Calculated properties

Task: estimate the ωB97X-D3(BJ) result for the product complex of the gas-phase protolysis Ni(CH2CHCH2)Cp + CH3C(O)OH → Ni(CH3C(O)O)Cp + CH3CHCH2 (spin-zero state).
Answer: entropy relative to the separated reactants at 298 K and 1 bar -168.9 J/(mol K) and Hirshfeld charge of the first reactant fragment 0.33 e